Simulation summary

L12 Zn3Nb (space group Pm-3m) | LAK | calculated band gap 0.00 eV